{"compound": "MoSe2 on ZrNI", "method": "HSE06 with r2SCAN's spin-orbit shift", "calculated band gap Eg of ZrNI [eV]": 1.17, "calculated band gap Eg of MoSe2 [eV]": 1.79}
{"compound": "ScZr2In", "space_group": "I4/mmm", "method": "DFT (r2SCAN)", "remark": "the crystal is unstable", "energy liberated by reaction with solid Al [eV per Al atom]": 1.82}
{"compound": "film of MoO3(100) (Pnma) on CaMg2N2(0001) (P-3m1)", "method": "r2SCAN+rVV10", "interface separation energy [J/m2]": 0.926, "d_min (film–substrate) [Å]": 2.07, "potential step due to the interface dipole [eV]": 2.69}
{"compound": "film of Cr2AlC(0001) (P6_3/mmc) on TiSi2(010) (Fddd)", "method": "r2SCAN+rVV10", "interface separation energy [J/m2]": 4.70, "d_min (film–substrate) [Å]": 2.32, "Φ(Cr2AlC) − Φ(TiSi2) [eV]": 0.151}
{"compound": "2D heterostructure Bi2Te3/PbI2", "method": "r2SCAN+rVV10 with HSE06 band edges", "conduction band lineup (Bi2Te3 measured from PbI2) [eV]": -0.730}
{"compound": "CuIn3P2S2", "space_group": "P-4m2", "method": "DD-r2SCANH with spin-orbit coupling", "calculated VBM–CBM gap [eV]": 0.89}
{"compound": "TaC on AlSb(110)", "method": "r2SCAN with HSE06 band edges", "remark": "this method failed a lab check: a barrier's change between two contacts on one III–V crystal; this method failed a lab check: a barrier's change between two nitrides or other such compounds on Si or Ge", "Schottky barrier to the conduction band [eV]": 0.871, "Schottky barrier to the valence band [eV]": 0.700}
{"compound": "TiAl3(001) (I4/mmm)/SnO(001) (P4/nmm) Schottky contact", "method": "r2SCAN+rVV10 with HSE06 band edges", "remark": "this method failed a lab check: a barrier's change between two metals on one substrate", "Schottky barrier to the conduction band [eV]": -0.0369, "Schottky barrier to the valence band [eV]": 0.279}